- cubic barium lutetium uranium oxide (Ba$_{2}$LuUO$_{6}$) (space group Fm$\bar{3}$m): r2SCAN+U max. atomic moment 0.89 Bohr magnetons, saturation magnetization 0.00 T, energetic preference for ferromagnetism over the lowest-lying alternative ordering -1 meV per magnetic atom
- Cr(SO4)(OH) (space group C2/c): GGA-PBE max. atomic moment 2.33 Bohr magnetons, saturation magnetization 0.00 T, energetic preference for ferromagnetism over the lowest-lying alternative ordering -32 meV per magnetic atom
- LaCrO3 (space group No. 148): GGA-PBE max. atomic moment 2.40 Bohr magnetons, saturation magnetization 0.00 T, energetic preference for ferromagnetism over the lowest-lying alternative ordering -1 meV per magnetic atom; vs measured: LaCrO3 (orthorhombic perovskite, Pnma): ordered moment 2.5 μB (for Cr, neutron diffraction)
- monoclinic potassium sodium manganese oxide (KNaMn$_{2}$O$_{4}$) (space group Pm): r2SCAN+U max. atomic moment 3.33 Bohr magnetons, saturation magnetization 0.00 T, energetic preference for ferromagnetism over the lowest-lying alternative ordering -53 meV per magnetic atom
- monoclinic cerium yttrium scandium oxide (CeYSc$_{2}$O$_{6}$) (space group P2$_{1}$/m): r2SCAN+U (remark: the magnetic order is undecided) max. atomic moment 0.92 Bohr magnetons, saturation magnetization 0.00 T, energetic preference for ferromagnetism over the lowest-lying alternative ordering 0.0 meV per magnetic atom
- tetragonal Fe-Ir compound Fe$_{3}$Ir$_{2}$ (space group P4/m): r²SCAN max. atomic moment 3.38 Bohr magnetons, saturation magnetization 2.01 T, Fermi-level spin polarization magnitude 57 %, energetic preference for ferromagnetism over the lowest-lying alternative ordering 17 meV per magnetic atom
- orthorhombic lithium iron fluoride (LiFeF$_{4}$) (space group P2$_{1}$2$_{1}$2): r2SCAN+U max. atomic moment 4.05 Bohr magnetons, saturation magnetization 0.00 T, energetic preference for ferromagnetism over the lowest-lying alternative ordering -61 meV per magnetic atom
- orthorhombic KFe$_{2}$AsS$_{2}$ (space group Cmcm): r²SCAN max. atomic moment 2.94 Bohr magnetons, saturation magnetization 0.00 T, energetic preference for ferromagnetism over the lowest-lying alternative ordering -472 meV per magnetic atom
- rhombohedral cobalt titanium fluoride (CoTiF$_{6}$) (space group R$\bar{3}$): r2SCAN+U max. atomic moment 2.65 Bohr magnetons, saturation magnetization 0.00 T, energetic preference for ferromagnetism over the lowest-lying alternative ordering -1 meV per magnetic atom
- rhombohedral neodymium iron cobalt carbide (Nd$_{2}$Fe$_{14}$Co$_{3}$C$_{3}$) (space group R$\bar{3}$m): r²SCAN (remark: 4f moments left out) max. atomic moment 3.03 Bohr magnetons, saturation magnetization 1.73 T, Fermi-level spin polarization magnitude 38 %, energetic preference for ferromagnetism over the lowest-lying alternative ordering 123 meV per magnetic atom
- monoclinic cobalt rhodium telluride (CoRh$_{2}$Te$_{4}$) (space group C2/m): GGA-PBE max. atomic moment 1.09 Bohr magnetons, saturation magnetization 0.10 T, Fermi-level spin polarization magnitude 26 %, energetic preference for ferromagnetism over the lowest-lying alternative ordering 0.0 meV per magnetic atom
- Mn2Fe2SiP (space group Pm): r²SCAN max. atomic moment 3.12 Bohr magnetons, saturation magnetization 1.53 T, Fermi-level spin polarization magnitude 46 %, energetic preference for ferromagnetism over the lowest-lying alternative ordering 65 meV per magnetic atom
- hexagonal europium nickel beryllium silicide (Eu$_{2}$NiBeSi$_{2}$) (space group P$\bar{6}$m2): r²SCAN max. atomic moment 6.73 Bohr magnetons, saturation magnetization 0.00 T, Fermi-level spin polarization magnitude 0.0 %, energetic preference for ferromagnetism over the lowest-lying alternative ordering -19 meV per magnetic atom
- trigonal potassium vanadium tungsten chloride (KVWCl$_{6}$) (space group P312): r2SCAN+U+rVV10 max. atomic moment 2.48 Bohr magnetons, saturation magnetization 0.00 T, energetic preference for ferromagnetism over the lowest-lying alternative ordering -6 meV per magnetic atom
- monoclinic cesium chromium chloride (CsCrCl$_{3}$) (space group P2$_{1}$/c): r2SCAN+rVV10 max. atomic moment 3.38 Bohr magnetons, saturation magnetization 0.00 T, energetic preference for ferromagnetism over the lowest-lying alternative ordering -6 meV per magnetic atom; vs measured: CsCrCl3 (phase not stated): ordered moment 3.2 μB (for Cr, neutron diffraction)
- tetragonal thorium manganese iron silicide (ThMn$_{2}$Fe$_{2}$Si$_{4}$) (space group P4mm): r²SCAN max. atomic moment 2.33 Bohr magnetons, saturation magnetization 0.00 T, Fermi-level spin polarization magnitude 0.0 %, energetic preference for ferromagnetism over the lowest-lying alternative ordering -6.2 meV per magnetic atom